Simulation summary

* a 4-layer stack of InSe in AbbA BccB CaaC BccB stacking, sites lettered from the bottom, anions in capitals: rev-vdW-DF2 (remark: not checked against measurements; sensitive to the choice of valence shells) Eb per interface 15.87 meV/Å²
* a bilayer of WSiGeN4 (N-Si-N-W-N-Ge-N from the bottom) on WSi2N4 sliding from AbBcBbA BaAcAaB to AbBcBbA CbBaBbC stacking, sites lettered from the bottom, anions in capitals, strained to a common lattice: LDA (remark: not checked against measurements; the LDA lacks long-range dispersion) interlayer binding energy (in AbBcBbA BaAcAaB stacking) 13.26 meV/Å²
* PtSSe(Se-Pt-S)/PtSe2 on sliding AbC AbC → AbC BcA, PtSSe on top and its atoms listed from the bottom, sites labeled bottom to top, uppercase for anions and lowercase for cations, strained to the same lattice parameter: LDA (remark: not checked against measurements; the LDA lacks long-range dispersion) AbC AbC stacking interlayer binding energy 18.04 meV/Å²
* 6-layer stack of BN in Ab Ca Bc Ca Ab Bc stacking, atomic planes listed from the bottom, A/B/C for anions and a/b/c for cations: rev-vdW-DF2 (remark: not checked against measurements; this method probably binds layers somewhat too strongly) Eb per interface 21.42 meV/Å²
* antiparallel CdCl2/ZrSe2 heterobilayer (CdCl2 on top) sliding from AbC AcB to AbC BaC stacking, sites labeled bottom to top, uppercase for anions and lowercase for cations, strained to the same lattice parameter: rev-vdW-DF2 (remark: not checked against measurements; sensitive to the choice of valence shells) interlayer binding energy in AbC AcB stacking 14.72 meV/Å², sliding energy barrier per unit cell out of AbC AcB stacking 17.50 meV per unit cell, sliding barrier per unit area out of AbC AcB stacking 1.407 meV/Å², sliding energy barrier per unit cell out of AbC BaC stacking 8.12 meV per unit cell, maximum lateral shear stress between the layers, starting from AbC AcB stacking 295 MPa
* antiparallel bilayer of GaSe-type AlS sliding from AbbA BaaB to AbbA CbbC stacking, atomic planes listed from the bottom, A/B/C for anions and a/b/c for cations: r2SCAN+rVV10 (remark: not checked against measurements) interlayer binding energy (in AbbA BaaB stacking) 14.67 meV/Å², sliding energy barrier per cell from AbbA BaaB stacking 12.94 meV per unit cell, sliding barrier per area (out of AbbA BaaB stacking) 1.181 meV/Å², ΔE_slide from AbbA CbbC stacking 9.14 meV per unit cell, peak interlayer shear stress (out of AbbA BaaB stacking) 269 MPa